Computed values

LiNOSn (#160)
functional: SevenNet-l3i5 (machine-learned potential)
volume: 13.9 Å³ per atom